First-principles data

According to r²SCAN, an unsupported (110) film with a thickness of 0.67 nm, made of wolfram (W) (Im-3m, no. 229) (thickness: 3 atomic layers, top-side adsorbate: ordered H at 7 atoms/nm², temperature: 300 K, transport direction: [1-1-1], partitioning: atomic-sphere projection) has a G_ads/G_total (ballistic, adsorbed H) of 0.3 %, a ballistic conductance projected onto layer 1 from the top, normalized to the total of 36.9 %, a ballistic conductance projected onto layer 2 from the top, normalized to the total of 19.6 % and a ballistic conductance projected onto layer 3 from the top, normalized to the total of 43.2 %. At the r²SCAN level, an unsupported (100) film with a thickness of 2.33 nm, made of titanium(III) nitride (TiN) (Fm-3m, no. 225) (thickness 11 ML, temperature 300 K, current direction [011], resolved by atomic-sphere weights) shows a layer-resolved ballistic conductance fraction (layer 1 from the top, mixed Ti–N plane) of 8.7 %, a layer-resolved ballistic conductance fraction (layer 2 from the top, mixed Ti–N plane) of 10.1 %, a layer-resolved ballistic conductance fraction (layer 3 from the top, mixed Ti–N plane) of 8.7 %, a layer-resolved ballistic conductance fraction (layer 4 from the top, mixed Ti–N plane) of 8.9 %, a layer-resolved ballistic conductance fraction (layer 5 from the top, mixed Ti–N plane) of 9.2 % and a layer-resolved ballistic conductance fraction (layer 6 from the top, mixed Ti–N plane) of 8.8 %. According to r²SCAN, an unsupported (112) film with a thickness of 1.09 nm, made of tantalum monophosphide (TaP) (I41md, no. 109) (10 at. layers, dissimilar faces, top Ta-term., T = 300 K, I ∥ [1-10], atomic-sphere-projected) (remark: magnetic here, unlike the bulk, perhaps spuriously; functionals differ widely on its moments) has a ballistic conductance projected onto layer 1 from the top (Ta), normalised to the total of 30.2 %, a ballistic conductance projected onto layer 2 from the top (P), normalised to the total of 2.3 %, a ballistic conductance projected onto layer 3 from the top (Ta), normalised to the total of 14.6 %, a ballistic conductance projected onto layer 4 from the top (P), normalised to the total of 1.2 %, a ballistic conductance projected onto layer 5 from the top (Ta), normalised to the total of 11.5 % and a ballistic conductance projected onto layer 6 from the top (P), normalised to the total of 1.0 %. According to PBEsol, a free-standing [0001] NW (diameter 0.85 nm) of cobalt metal (Co) (P63/mmc, no. 194) (22 atoms per unit cell, T = 300 K, transport along the wire axis, projected onto atomic spheres) (remark: a lower magnetic state may have been missed) has a ballistic conductance fraction at undercoordinated sites of 82.0 %. At the r²SCAN level, an unsupported (100) film with a thickness of 2.99 nm, made of aluminium (Al) (Fm-3m, no. 225) (thickness 15 ML, temperature 300 K, current direction [011], resolved by atomic-sphere weights) shows a ballistic conductance projected onto layer 1 from the top, normalized to the total of 7.9 %, a ballistic conductance projected onto layer 2 from the top, normalized to the total of 6.2 %, a ballistic conductance projected onto layer 3 from the top, normalized to the total of 6.9 %, a ballistic conductance projected onto layer 4 from the top, normalized to the total of 6.6 %, a ballistic conductance projected onto layer 5 from the top, normalized to the total of 6.3 % and a ballistic conductance projected onto layer 6 from the top, normalized to the total of 6.5 %. According to r²SCAN, an unsupported (110) film with a thickness of 1.06 nm, made of IrAl (Pm-3m, no. 221) (thickness: 5 atomic layers, top-side adsorbate: ordered F at 7.9 atoms/nm², temperature: 300 K, transport direction: [001], partitioning: atomic-sphere projection) has a G_ads/G_total (ballistic, adsorbed F) of 1.3 %, a layer-resolved ballistic conductance fraction (layer 1 from the top, mixed Al–Ir plane) of 19.9 %, a layer-resolved ballistic conductance fraction (layer 2 from the top, mixed Al–Ir plane) of 17.9 %, a layer-resolved ballistic conductance fraction (layer 3 from the top, mixed Al–Ir plane) of 13.7 %, a layer-resolved ballistic conductance fraction (layer 4 from the top, mixed Al–Ir plane) of 18.5 % and a layer-resolved ballistic conductance fraction (layer 5 from the top, mixed Al–Ir plane) of 28.6 %. At the r²SCAN level, an unsupported (111) film with a thickness of 1.84 nm, made of cobalt disilicide (CoSi2) (Fm-3m, no. 225) (atomic layers: 18, termination: Si on Co (both surfaces), as-cut outer layer spacing: 0.77 Å, adsorbate: O (ordered, top surface, 8.2 atoms/nm²), temperature: 300 K, current direction: [10-1], projection: atomic spheres) shows a ballistic conductance projected onto layer 6 from the top (Si), normalised to the total of 1.5 %, a ballistic conductance projected onto layer 7 from the top (Si), normalised to the total of 1.6 %, a ballistic conductance projected onto layer 8 from the top (Co), normalised to the total of 12.1 %, a ballistic conductance projected onto layer 9 from the top (Si), normalised to the total of 1.6 %, a ballistic conductance projected onto layer 10 from the top (Si), normalised to the total of 1.4 % and a ballistic conductance projected onto layer 11 from the top (Co), normalised to the total of 12.2 %. At the r²SCAN level, a free-standing 0.76 nm diameter [0001] nanowire of MoP (P-6m2) (10 atoms per repeat, as Mo5P5, 300 K, current along the wire, by projection on atomic spheres) (remark: magnetic here, unlike the bulk, perhaps spuriously; functionals differ widely on its moments; another spin state competes) shows a ballistic conductance fraction at undercoordinated sites of 80.0 %. According to r²SCAN, a free-standing [111] NW (diameter 1.64 nm) of molybdenum (Mo) (Im-3m, no. 229) (37 atoms per unit cell, T = 300 K, transport along the wire axis, projected onto atomic spheres) (remark: the k-mesh may miscount a channel) has a ballistic conductance fraction at undercoordinated sites of 65.0 %. According to r²SCAN, a free-standing [2-1-10] NW (diameter 0.75 nm) of tantalum(III) nitride (TaN) (P-6m2, no. 187) (12-atom Ta6N6 repeat unit, axial transport at 300 K, atomic-sphere projection) (remark: magnetic here, unlike the bulk, perhaps spuriously; functionals differ widely on its moments) has a ballistic conductance fraction at undercoordinated sites of 85.0 %. According to r²SCAN, an unsupported (111) film with a thickness of 4.01 nm, made of scandium trialuminide (Al3Sc) (Pm-3m, no. 221) (thickness 17 ML, temperature 300 K, current direction [10-1], resolved by atomic-sphere weights) has a layer-resolved ballistic conductance fraction (layer 7 from the top, mixed Al–Sc plane) of 6.0 %, a layer-resolved ballistic conductance fraction (layer 8 from the top, mixed Al–Sc plane) of 6.4 % and a layer-resolved ballistic conductance fraction (layer 9 from the top, mixed Al–Sc plane) of 6.5 %. According to r²SCAN, an unsupported (100) film with a thickness of 0.43 nm, made of Mo3Al (Pm-3n, no. 223) (projected on atom-centered spheres, transport at 300 K along the in-plane <100> axis of higher resistivity, slab of 3 atomic layers ending in Al/Mo planes on both sides) (remark: magnetic here, unlike the bulk, perhaps spuriously; functionals differ widely on its moments) has a layer-resolved ballistic conductance fraction (layer 1 from the top, mixed Al–Mo plane) of 40.4 %, a ballistic conductance projected onto layer 2 from the top (Mo), normalised to the total of 15.2 % and a layer-resolved ballistic conductance fraction (layer 3 from the top, mixed Al–Mo plane) of 44.4 %. According to r²SCAN, an unsupported (112) film with a thickness of 1.12 nm, made of tantalum monoarsenide (TaAs) (I41md, no. 109) (10 at. layers, dissimilar faces, top Ta-term., T = 300 K, I ∥ [1-10], atomic-sphere-projected) (remark: magnetic here, unlike the bulk, perhaps spuriously; functionals differ widely on its moments; very sensitive to the Fermi level) has a ballistic conductance projected onto layer 7 from the top (Ta), normalised to the total of 12.3 %, a ballistic conductance projected onto layer 8 from the top (As), normalised to the total of 2.1 %, a ballistic conductance projected onto layer 9 from the top (Ta), normalised to the total of 23.4 % and a ballistic conductance projected onto layer 10 from the top (As), normalised to the total of 2.0 %. According to r²SCAN, an unsupported (001) film with a thickness of 0.6 nm, made of platinum monosilicide (PtSi) (Pnma, no. 62) (8-atomic-layer slab, Si-terminated on both sides, unrelaxed spacing of 0.66 Å to the subsurface Pt layer, T = 300 K, transport along [010], projected onto atomic spheres) has a ballistic conductance projected onto layer 1 from the top (Si), normalised to the total of 11.1 %, a ballistic conductance projected onto layer 2 from the top (Pt), normalised to the total of 17.4 %, a ballistic conductance projected onto layer 3 from the top (Pt), normalised to the total of 16.7 % and a ballistic conductance projected onto layer 4 from the top (Si), normalised to the total of 4.8 %. At the r²SCAN level, an unsupported (110) film with a thickness of 2.95 nm, made of ruthenium monoaluminide (RuAl) (Pm-3m, no. 221) (thickness 14 ML, temperature 300 K, current direction [001], resolved by atomic-sphere weights) (remark: magnetic here, unlike the bulk, perhaps spuriously; functionals differ widely on its moments) shows a layer-resolved ballistic conductance fraction (layer 7 from the top, mixed Al–Ru plane) of 7.1 %. According to r²SCAN, a free-standing 1.06 nm diameter [100] nanowire of WSi2 (I4/mmm) (21 atoms per repeat, as W7Si14, 300 K, current along the wire, by projection on atomic spheres) (remark: magnetic here, unlike the bulk, perhaps spuriously; functionals differ widely on its moments; its moments gain little, and may vanish with more k-points) has a ballistic conductance fraction at undercoordinated sites of 80.0 %.